| Formula | Space group | System | Theory | Remark | Result |
|---|---|---|---|---|---|
| barium iridium copper oxide (Ba₂IrCuO₆) | Fm3̄m | substitutional Ni impurity at the Cu site, 1/4 substitution | vdW-DF2 | doubtful: it includes the strain energy of another functional's geometry | substitutional energy -1.4 eV |
| aluminum germanide (Al₅Ge) | Cmmm | neutral B interstitial, Ge-rich case, periodic cell with 36 atoms | r2SCAN+SOC | doubtful: it includes the strain energy of another functional's geometry | formation enthalpy 0.9 eV |